First-principles data

We ran optB88-vdW//rev-vdW-DF2 on a layer of NH adsorbed on the molybdenum/silicon-terminated (110) face of tetragonal-phase MoSi2 (slab area 1.25 × 10⁻¹⁴ cm² per cell) (remark: not checked against measurements; the surface itself rearranges; may be far too high, as forms that rebuild the surface were set aside) and found that its average formation energy per adsorbate at a coverage of 14.4 nm⁻², relative to gas-phase NH3 and H2 is 0.00 eV.
When the N self-interstitial (N(i)) in beta-silicon nitride (P63/m, #176) (charge 0, C1 but nearly Cs symmetry, local vibrational mode: the 2nd highest of 2, an asymmetric Si-N-Si stretch, in a phonon gap) is calculated with r2SCAN meta-GGA, the mode kinetic energy fraction on N at 1.32 Å from the defect's N is 0.34, the proportion of the vibrational mode's kinetic energy localised on the nitrogen of the defect is 0.25, the mode KE fraction on one Si (1.82 Å from defect N) is 0.14, the mode KE fraction on one Si (1.68 Å from defect N) is 0.07 and the tilt of the defect N atom's oscillation direction away from the c-axis is 89 °.
We ran rev-vdW-DF2 on atomic Mo bound to the carbon-modified Mo(321) surface (7.2 C adatoms per nm²) (slab area 1.11 × 10⁻¹⁴ cm² per cell) (remark: the surface itself rearranges) and found that its Bader net charge Q_ads is 0.54 e, its ΔWF on adsorption is -0.09 eV and its maximum harmonic vibrational wavenumber of the adsorbate is 194 1/cm.
We ran r2SCAN+rVV10 on Ti(OEt)4 adsorbed on bare C54-TiSi2(001) (intact molecule, surface coverage 0.64 nm^-2) (remark: the thin slab distorts; the surface is metastable, as it has a lower form) and found that its surface distortion energy is 0.43 eV, its E_def(adsorbate) is 2.76 eV, its adsorbate-surface interaction energy relative to the deformed fragments is -7.15 eV and its E_c^nl contribution to E_ads is -0.98 eV.
When the reaction AlMe2(OiPr) → AlMe(OiPr)* + Me* (AlMe2(OiPr) = isopropoxodimethylaluminium) at a full inhibitor layer of bis(dimethylamino)dimethylsilane (bound by SiMe2(NMe2)2 → SiC4H12N* + C2H6N*; 1.3 per nm²) on clean W(110) surface (surface cell area 1.48 nm², p = 10 Pa) is calculated with transition-state theory on optB88-vdW//r2SCAN+rVV10 (remark: not checked against measurements; from a constrained structure, not a true saddle; the inhibitors move aside, over an unknown barrier; the top may be a constrained point on the way into the layer; with estimated vibrations), the log10 of the first-order rate constant for reaction of the adsorbed species, in s⁻¹, at 250 °C is -6.1.
When InGaZnO4 (R3m) with Si on 11.1% of the Zn sites (1.4×10²¹ cm⁻³) (crystal with Ga and Zn in separate layers, periodic array of neutral dopants, at the undoped r2SCAN lattice, no spin-orbit coupling) is calculated with TASK on r2SCAN geometries (remark: not checked against measurements), the valence-band shift ΔE_v relative to the undoped crystal, aligned at the host cores is -0.160 eV, the Bloch character retained by the valence band edge is 64 %, the fraction of the valence band edge state on silicon is 0.1 %, the conduction-band shift ΔE_c relative to the undoped crystal, aligned at the host cores is -0.196 eV, the remaining spectral weight at the bottom of the conduction band is 98 % and the Si character at the bottom of the conduction band is 0.7 %.
We ran ωB97M-V//ωB97X-D3(BJ) on dissociative electron ionisation of an isolated PdOCl molecule into PdO⁺, atomic chlorine and 2 outgoing electrons (remark: not checked against measurements) and found that its thermochemical threshold at 0 K is 11.75 eV.
We ran PBEsol on rescaled r2SCAN geometries on interstitial He (He(i)) diffusion in TaN (tantalum mononitride) (P-6m2, #187) (remark: not checked against measurements) and found that its activation energy for migration along [001] neglecting zero-point energy is 1.02 eV and its ZPE-corrected migration barrier in the [001] direction (ZPE from r2SCAN) is 0.95 eV.
When an O atom (in C3H6O2; bonded to H and C) of reacted EtCOOH (turned into C4H9O2 (with CH3 from the slab, on Si)) on trimethylsilylated α-cristobalite SiO2(101) (2.4 OSiMe3/nm², 2.4 OH/nm²) (adsorption density 0.61 nm⁻²) is calculated with r2SCAN ΔSCF on r2SCAN+rVV10 geometries (remark: its lab check passed, but had no case like this; one of several forms of this termination; other products may be lower), the O 1s BE (vs. E_vac of the adsorbate-free surface, one-point calibration to experiment) is 537.63 eV, the O 1s core-level shift with respect to the substrate line is 0.36 eV, the initial-state contribution to the O 1s core-level shift relative to the substrate peak is -0.08 eV and the core-hole screening contribution to the O 1s BE shift relative to the substrate signal is 0.44 eV.
When a freestanding (110) thin film (t = 1.4 nm) of Ta (tantalum metal) (Im-3m, #229) (6 monolayers) is calculated with RPBE on rescaled r2SCAN geometries (remark: not checked against measurements), the energy ΔE above the bulk crystalline phase (T = 0 K) is 0.365 eV atom⁻¹ and the surface excess energy based on nominal area at 0 K is 2.22 J/m^2.
We ran rev-vdW-DF2//r2SCAN+rVV10 on the etch step (*Si)2(*SiH)Si(OH) + HF(g) → (*Si)2SiF(OH) + *SiH2 (HF breaking the Si-Si dimer bond) on (2×1)-reconstructed Si(100) carrying one H on every dimer atom (periodic surface cell, 1.18 nm² in area) (remark: r2SCAN+rVV10 missed its lab check on barriers) and found that its activation energy E_a, referenced to the adsorbed state is 1.50 eV, its ΔE_TS (relative to the separated reactants) is 1.00 eV and its barrier height for the reverse reaction is 2.43 eV.
When the reaction IrF6* + SiI3* → IrF5* + SiFI3* on Si-terminated IrSi(011) (axes b < a < c) is calculated with r2SCAN+rVV10//rev-vdW-DF2 (remark: this method puts whole depositions too far uphill), the ΔE_r (each adsorbed species calculated separately) is -0.95 eV.
We ran DD-r2SCAN on a Sc substitutional (ScC) in C (carbon) (Fd-3m, #227) (ground-state configuration in each charge state) and found that its defect relaxation volume in charge state -1 at E_F = E_VBM is 13.7 Å3, its relaxation volume in charge state -1 with the Fermi level at the conduction band minimum is 12.8 Å3, its change in formation energy per unit tensile biaxial strain in the (001) plane for charge state -1 with the Fermi level at the valence band maximum is -717 meV/% and its formation energy change per unit tensile strain under [110] uniaxial stress, q = -1, E_F at the valence band maximum is -355 meV/%.
We ran r2SCAN + SOC + Boltzmann transport with a constant mean free path on Y2BiO2 (I4/mmm) (r2SCAN structure) (remark: not checked against measurements) and found that its [ρ(B) − ρ(0)]/ρ(0) (orbital, B ⊥ J, mean of three axes, Bλ = 100 T nm) is 0.39 %, its [ρ(B) − ρ(0)]/ρ(0) (orbital, B ⊥ J, mean of three axes, Bλ = 1000 T nm) is 21 %, its longitudinal orbital magnetoresistance Δρ/ρ at Bℓ = 100 T nm, averaged over three axes is 0.075 % and its longitudinal orbital magnetoresistance Δρ/ρ at Bℓ = 1000 T nm, averaged over three axes is 2.1 %.
We ran transition-state theory on rev-vdW-DF2//r2SCAN+rVV10 on the reaction IiPr → C9H15N2* + H* (by C-H scission; IiPr = 1,3-diisopropylimidazol-2-ylidene) on clean Cu(111) surface (surface cell area 1.48 nm², p = 10 Pa) (remark: this method missed its lab check on sticking probabilities; assumes that the H is carried off) and found that its log10 of net reaction events per site per second at 150 °C, disregarding competing reactions is -2.9, its log10 of net reaction events per site per second at 250 °C, disregarding competing reactions is 0.1, its log10 of net reaction events per site per second at 350 °C, disregarding competing reactions is 2.1 and its log10 of net reaction events per site per second at 450 °C, disregarding competing reactions is 2.9.
We ran r2SCAN+rVV10 on a w-AlN(0001) parallel-plate capacitor (TiN(110) plates, shorted, V = 0) (sharp-interface monodomain model, 8 cation planes, TiN (NaCl prototype, Fm-3m) strained to the film's in-plane cell) (remark: not checked against measurements; the electrode is strained by up to 6.0%) and found that its out-of-plane polarization P_z of the film's central structure, evaluated at zero field with the nonpolar layered hexagonal phase as the reference is 130.9 μC cm⁻², its D at the film center is 127.3 μC cm⁻² and its ε_zz at the film center (relative to bulk at the same in-plane lattice) is -0.4 %.
We ran HSE06 hybrid DFT on the O–Ti complex (O(i)–Ti(Hf)) in HfO2 (hafnia) (Pca21, #29) (ground-state configuration in each charge state) (remark: not checked against measurements) and found that its defect level E(+2/0) − E_v, hydrostatic strain with ΔV/V₀ = -1.5% is 1.061 eV, its defect level E(+2/0) − E_v, hydrostatic strain with ΔV/V₀ = +1.5% is 1.041 eV, its thermodynamic transition level ε(+2/0) relative to the valence band maximum under -2% biaxial strain in the (001) plane is 0.979 eV, its thermodynamic transition level ε(+2/0) relative to the valence band maximum under +2% biaxial strain in the (001) plane is 1.105 eV, its Fermi level above E_V at which the stable charge state changes between +2 and 0, at -1% strain under uniaxial stress along [100] is 1.036 eV and its Fermi level above E_V at which the stable charge state changes between +2 and 0, at +1% strain under uniaxial stress along [100] is 1.061 eV.
We ran PBEsol (partly with r2SCAN force constants) + T-matrix and Boltzmann transport on Zn on Al's site in zinc-blende AlP (F-43m) (charge -1, no free-carrier scattering, 1e20 defects/cm³, 300 K, relaxation-time approximation) (remark: the same calculation in r2SCAN missed its lab check on dopants that give free carriers; the defect's scattering is probably a little low) and found that its phonon frequency at 50% cumulative lattice thermal conductivity is 2.1 THz and its phonon mean free path Λ corresponding to a normalized cumulative thermal conductivity of 50% is 230 nm.
When the reaction HfCl4 → HfCl3* + Cl* at a full inhibitor layer of trimethylamine (bound by NMe3 → C3H8N* + ½ H2; 3.2 per nm²), less one molecule per cell, on clean Ru(0001) surface (surface cell area 1.57 nm², p = 10 Pa) is calculated with transition-state theory on rev-vdW-DF2//r2SCAN+rVV10 (remark: not checked against measurements; with estimated vibrations), the Arrhenius activation energy for reaction from the adsorbed state (250 °C) is 0.46 eV, the log10 of the first-order rate constant for reaction of the adsorbed species, in s⁻¹, at 250 °C is 8.7, the log10(k_−1/s⁻¹) for the reverse step at 250 °C is 10.0 and the log10 of the forward turnover frequency in s⁻¹ at 250 °C, neglecting the reverse reaction is 4.1.
When 6.25 cat.% Si-doped tetragonal HfO2 (P42/nmc), dopants filling adjacent cation planes in turn normal to the polar-phase b axis (Hf30Si2O64 supercell, zero stress) is calculated with r2SCAN+rVV10 (remark: not checked against measurements), the shortest cell edge in the pseudocubic setting is 5.029 angstrom, the b_pc (a_pc ≤ b_pc ≤ c_pc) is 5.034 angstrom and the pseudocubic long-axis length is 5.145 angstrom.
When monoclinic HfO2 of space group P21/c doped with Al (12.5% of cation sites) and Ti (6.25% of cation sites), compensated by vacancies on 3.12% of O sites (zero pressure, one Hf26Al4Ti2O62 SQS) is calculated with r2SCAN+rVV10, the density ρ is 9.091 g/cm^3 and the ω_eff of the polar phonons is 345 1/cm.
We ran transition-state theory on HSE06-D3(BJ)//r2SCAN+rVV10 on the reaction SiH2Cl2(g) → SiH2Cl* + Cl* (dissociative adsorption) at two bonded surface atoms (bare Ge and bare Ge) on otherwise H-passivated Ge(110) surface (slab model with a 1.36 nm² lateral cell) (remark: r2SCAN+rVV10 missed its lab check on barriers) and found that its lg(r/s⁻¹) per free surface site, gas → TS, 1 Torr, 300 °C is 0.9, its lg(r/s⁻¹) per free surface site, gas → TS, 1 Torr, 400 °C is 1.0, its lg(r/s⁻¹) per free surface site, gas → TS, 1 Torr, 500 °C is 1.0, its base-10 logarithm of the rate constant (s⁻¹) at 300 °C, with the adsorbed state as the initial state is 7.8, its base-10 logarithm of the rate constant (s⁻¹) at 400 °C, with the adsorbed state as the initial state is 8.4 and its base-10 logarithm of the rate constant (s⁻¹) at 500 °C, with the adsorbed state as the initial state is 8.8.
We ran ωB97M-V/SMD//B3LYP-D4 with no outer waters and a literature proton hydration energy on C4H6O5(aq) ⇌ H⁺(aq) + C4H5O5⁻(aq) (ligand, in any protonation state: L-malate) (remark: this method missed its lab check; the method's mean absolute error on like measurements is 3.0 log units) and found that its dissociation constant (pKa, 25 °C) is 0.9 and its standard reaction free energy ΔG° at 25 °C is 5.2 kJ mol⁻¹.
We ran optB88-vdW//r2SCAN+rVV10 on the reaction OH* + BuCCH → C6H9* + H2O (BuCCH = 1-hexyne) on a-Al2O3 with an OH site density of 7.2 sites/nm² (1.11 nm² of surface per supercell) (remark: r2SCAN+rVV10 missed its lab check on barriers; includes a surface proton's move; one patch of a glass that a learned potential made; the slab has a lower form) and found that its activation energy E_a referenced to the adsorbed state is 1.31 eV.